polar orthorhombic (Pca21) HfO2 with Ba on 3.12% of the cation sites and Mo on 3.12% of the cation sites, stress-free, one Hf30BaMoO64 SQS, monodomain, 1 = long axis, 3 = polarization direction with fluorite as the nonpolar reference | r²SCAN (remark: not checked against measurements; uncertain, as one strain is very soft) | d31: -10.9 pm/V | d32: -0.9 pm/V | d15: -5.6 pm/V | d24: 8.2 pm/V